{"formula": "m-hafnium(IV) oxide", "case": "W incorporated on the Hf sublattice, -2 charge state, S = 1, near-C1 symmetry", "xc": "hybrid DFT (HSE06)", "remark": "this charge is never the stable one", "net spin on all the Hf atoms [electrons]": 0.02, "net spin on all the O atoms [electrons]": 0.41, "net spin on all the W atoms [electrons]": 1.56}
{"formula": "zircon-type hafnium(IV) silicate", "case": "Hf vacancy, charge state -3, total spin 1/2, point group approx. Cs", "xc": "r²SCAN on HSE06 geometries", "remark": "this charge is never the stable one", "net spin on all the Hf atoms [electrons]": -0.01, "net spin on all the O atoms [electrons]": 1.02, "net spin on all the Si atoms [electrons]": -0.01}
{"formula": "HfZrO4", "sg": "Pc", "case": "N on O's site next to a vacancy of O, polar orthorhombic phase, Hf and Zr in alternate (001) planes, charge 0, spin 1/2, on the O site with 1 Hf and 2 Zr at a mean 2.11 Å and the O site with 2 Hf and 2 Zr at a mean 2.19 Å, about C1 symmetry", "xc": "DD-PBE0 on HSE06 geometries", "net spin on all the Hf atoms [electrons]": 0.19, "net spin on all the N atoms [electrons]": 0.06, "net spin on all the O atoms [electrons]": 0.29, "net spin on all the Zr atoms [electrons]": 0.46}